DFT results

Within r²SCAN, AgBiOSe (P4/nmm) is found to have a unit cell dimension a of 3.992 Å and a c of 9.573 Å.
Within r²SCAN, CrB-type yttrium monosilicide (Cmcm) is found to have a unit cell dimension a of 4.288 Å, a b of 10.56 Å and a c of 3.839 Å. When YSi (Cmcm) is measured, a = 4.25, c = 3.83 Å (on the paper's own axes).